Computed values

crystal & space group & case & method & result \\
\hline
Al1 Bi1 Li1 O6 Sc1 & R3 & uniaxial [1-100] strain of -3% & r²SCAN & unit-cell edge length c 13.92 Å; density 5.895 g/cc; average distance from each atom to its closest neighbor 1.956 Å; minimum first-shell distance around Al 1.888 Å; distance from Al to its farthest first-shell neighbor 1.976 Å; avg. transverse strain ε$_{T}$ 0.848 % \\
Z phase (TaCrN) & - & +0.5% (100) biaxial strain & r²SCAN & unit-cell edge length c 7.413 Å; density 12.31 g/cc; average distance from each atom to its closest neighbor 2.108 Å; minimum first-shell distance around N 2.087 Å; distance from N to its farthest first-shell neighbor 2.330 Å; lattice strain perpendicular to the (100) planes -0.333 % \\
Li7 O6 Ta1 & R3 & -1.5% (11-20) biaxial strain & r²SCAN & unit-cell edge length c 14.36 Å; density 4.298 g/cc; average distance from each atom to its closest neighbor 1.900 Å; minimum first-shell distance around O 1.836 Å; distance from O to its farthest first-shell neighbor 2.089 Å; lattice strain perpendicular to the (11-20) planes 1.246 % \\
Nb5 Ru1 & P4/mmm & uniaxial [100] strain of +0.8% & r²SCAN & unit-cell edge length c 9.818 Å; density 9.080 g/cc; average distance from each atom to its closest neighbor 2.806 Å; minimum first-shell distance around Nb 2.779 Å; distance from Nb to its farthest first-shell neighbor 3.343 Å; avg. transverse strain ε$_{T}$ -0.285 % \\